GaN, O_{N}–Li_{Ga} pair, charge 0, spin 1/2, about Cs symmetry, nucleus: Ga with 4 N at 1.92 to 1.96 Å, 1.94 Å from the atom with the most spin, mean of 2 alike by DD-PBE0 on HSE06 geometries -> quadrupole coupling eQVzz/h of ⁶⁹Ga 15.3 MHz, net spin on the atom (in its Voronoi cell) -0.006 electrons